Computed values

optB88-vdW run on ordered In₀.₂₅Al₀.₂₅Ga₀.₅As (Cm) finished: E_mix (ref. InAl₃As₄ and InGa₃As₄, both Cm) = 3.029 meV per atom